## Br5K3Tl2 (C2/m)
r2SCAN+rVV10 results
electron band mass: 0.85 m₀

## AgInNpS4 (Imma)
r2SCAN results
electron band mass: 13.00 m₀

## C2H6N8O4 (P-1)
r2SCAN+rVV10 results
electron band mass: 7.70 m₀

## Br8CaPb3 (R-3m)
r2SCAN+rVV10 results
electron band mass: 0.65 m₀

## Cs2PuTe6U2 (C2/m)
r2SCAN+rVV10 results
electron band mass: 2.40 m₀

## Br3ClTl2Zn (P2_1/m)
r2SCAN+rVV10 results
electron band mass: 0.60 m₀

## tin hexaselenohypodiphosphate (P2_1/c)
r2SCAN+rVV10 results
electron band mass: 0.58 m₀

## Ba2O6PdPt (P-3m1)
r2SCAN results
electron band mass: 2.00 m₀